According to PBEsol, K3Li4RbTe4 in I4mm, #107 has a volume of 29.7 Å³/atom.
According to HSE06, the point defect S_Te[0] (site 2 of 5) in Cd5MgSTe5 in P3m1, #156 (cell size N_atoms = 36) has a calculated widest gap near the Fermi level of 1.476 eV and a calculated gap between filled and empty levels of 1.476 eV.
According to r2SCAN, an Au2La2Ni(010) slab in C2/m, #12 (thickness t = 6.0 Å) has a mean distance to the nearest neighbour of 2.670 Å, a distance between the film's outermost nuclei of 4.063 Å and a shortest distance between two atoms of 2.513 Å.
According to r2SCAN, the point defect Se_N in AsGa4NP2 in Pm, #6 (1-in-4 replacement) has a lattice constant a of 6.174 Å, a lattice constant b of 3.809 Å, a lattice constant c of 6.523 Å, a mean distance from the doped site to its 4 nearest neighbours of 2.542 Å and a change in volume per atom of 4.864 %.
According to r2SCAN+SOC, the point defect Pt_Ag in AgCu2Ni3Sn2 in P-4m2, #115 (1-in-4 replacement) has a density of states within about 0.4 eV of the Fermi level of 0.487 states/eV per atom.
At the HSE06 level, AuCu4Ag2In2 in C2/m shows a volume of 16.0 Å³/atom.
According to PBEsol, the point defect Sc_Nb[0] in Co2NbSb2Sc in Pmn21, #31 (cell size N_atoms = 24) (remark: doubtful: the moment doesn't fit the electron count, so bands are partly filled on this k-mesh) has a net spin moment of the cell of 0.540 μB and a largest spin moment on one atom of 0.084 μB.
According to HSE06, the point defect Rh_Ag[0] in Ag2Mg6Rh in P-3m1, #164 (36-atom supercell, referenced to the pure elements) (remark: doubtful: it includes the strain energy of another functional's geometry) has a defect formation energy of -1.11 eV.
According to PBEsol, the point defect Sn_Bi in BiGaNi5 in P4/mmm, #123 (1-in-4 replacement) has a substitution energy of -0.67 eV.
According to DD-r2SCANH, the point defect He_i[0] in calcium aluminum silicon nitride in P21, #4 (cell size N_atoms = 36) has a calculated widest gap near the Fermi level of 5.682 eV and a calculated gap between filled and empty levels of 5.682 eV. When undoped CaAlSiN3 (Cmc21) is measured, the optical gap is 5.3 eV (powder, absorption edge, approximate, diffuse reflection).
According to r2SCAN+SOC, a neutral As vacancy (site 2 of 2) in Y6As3TeS2 in C2/m (36-atom cell) has a density of states within about 0.4 eV of the Fermi level of 0.364 states/eV per atom.
At the N12 level, AgCaInMgSe4 in I-4, #82 shows a mean electron mass of 0.18 m_e.